First-principles data

[r2SCAN meta-GGA] V4Ga5Al (P4/m, #83): nearest-neighbour spacing d(Ga–Ga) = 2.53 angstrom, dNN(V–Ga) = 2.55 angstrom, dNN(Ga–Al) = 2.59 angstrom
[r²SCAN+rVV10] Fr2SiSe4 (C2/m, #12): dNN(Si–Se) = 2.20 angstrom, dNN(Fr–Se) = 3.69 angstrom
[r2SCAN meta-GGA] SrCaGaSi (Amm2): dNN(Ga–Si) = 2.55 angstrom, dNN(Ca–Ga) = 3.19 angstrom, dNN(Sr–Si) = 3.23 angstrom
[r2SCAN meta-GGA] Zr3Pd2Zn9 (Immm): nearest-neighbour spacing d(Zn–Zn) = 2.36 angstrom, dNN(Pd–Zn) = 2.55 angstrom, dNN(Zr–Pd) = 2.92 angstrom, dNN(Zr–Zn) = 2.94 angstrom
[r2SCAN meta-GGA] KBaPaO4 (I4mm): dNN(Pa–O) = 2.08 angstrom, dNN(Ba–O) = 2.54 angstrom, dNN(K–O) = 2.63 angstrom
[r2SCAN meta-GGA] ScGeNbO6 (P42nm, #102): dNN(Ge–O) = 1.89 angstrom, dNN(Nb–O) = 1.94 angstrom, dNN(Sc–O) = 2.07 angstrom
[r2SCAN meta-GGA] W2Ni3Pt4 (C2/m): dNN(W–Ni) = 2.55 angstrom, dNN(Ni–Pt) = 2.58 angstrom
[r²SCAN+rVV10] CaSb6S8I4 (P-1, #2): dNN(Sb–S) = 2.46 angstrom, dNN(Ca–S) = 2.83 angstrom, dNN(Sb–I) = 3.00 angstrom
[r2SCAN meta-GGA] Ca3Dy2UN6 (C2/m, #12): dNN(U–N) = 2.21 angstrom, dNN(Dy–N) = 2.41 angstrom, dNN(Ca–N) = 2.50 angstrom
[r2SCAN meta-GGA] CaMn6P4 (P-6m2, #187): dNN(Mn–P) = 2.39 angstrom, dNN(Ca–P) = 2.87 angstrom
[r2SCAN meta-GGA] LaCoSiN (P4/nmm, #129): dNN(Si–N) = 1.78 angstrom, dNN(Co–Si) = 2.25 angstrom, dNN(La–N) = 2.50 angstrom
[r²SCAN+rVV10] CsCaCuCl4 (P21/m): dNN(Cu–Cl) = 2.26 angstrom, dNN(Ca–Cl) = 2.68 angstrom, dNN(Cs–Cl) = 3.24 angstrom
[r²SCAN+rVV10] Rb4Cu3Cl10 (I4/mmm): dNN(Cu–Cl) = 2.38 angstrom, dNN(Rb–Cl) = 3.26 angstrom
[r2SCAN meta-GGA] LaCeAg2O2Te2 (P4mm, #99): dNN(Ce–O) = 2.39 angstrom, dNN(La–O) = 2.41 angstrom, dNN(Ag–Te) = 2.89 angstrom
[r2SCAN meta-GGA] ScCu2Al3 (P6/mmm): dNN(Cu–Al) = 2.50 angstrom, dNN(Sc–Cu) = 3.00 angstrom
[r2SCAN meta-GGA] PtAu (Cmmm, #65): nearest-neighbour spacing d(Au–Au) = 2.79 angstrom, nearest-neighbour spacing d(Pt–Pt) = 2.79 angstrom